Simulation summary

1. Zn2Fe2OTe3 in P-4m2: r²SCAN conduction-band effective mass parallel to the ab plane 2.6 mₑ, m_e* along c 0.96 mₑ